Calculated properties

Calculations on thortveitite-type Y₂Si₂O₇ with PBE yield a shortest Y–neighbor distance in the first coordination shell of 2.252 Å and a longest Y bond length in the first coordination shell of 2.326 Å.